First-principles data

crystal	space group	case	experiment	functional	result
NiTi2	P-3m1, no. 164	-	-	MEAM (force field)	lowest optical phonon at the zone centre (negative if imaginary) 38.38 cm⁻¹
ordered AlAs0.5Sb0.5	P-4m2, no. 115	+0.75% biaxial strain in the (001) plane	-	GGA-PBE	electron effective mass 0.15 electron masses
hcp Tc	P63/mmc	-	-	PW91	density of states within about 0.2 eV of the Fermi level 1.085 states/eV per atom; mean Fermi velocity 5.054 10⁵ m/s; Drude plasma energy (mean over directions) 8.013 eV; Drude plasma energy (in the basal plane) 7.432 eV; Drude plasma energy (along c) 9.063 eV; resistivity times mean free path, ρλ (mean over directions) 4.936 10⁻¹⁶ Ω m²
cubic BAs	-	-	a = 4.777 Å (cubic, 298 K), density 5.22 g/cm³ (zincblende, 300 K)	GGA-PBEsol	lattice constant a 4.778 Å; density 5.221 g/cm³; mean distance to the nearest neighbour 2.069 Å; mean distance from B to its 4 nearest neighbours 2.069 Å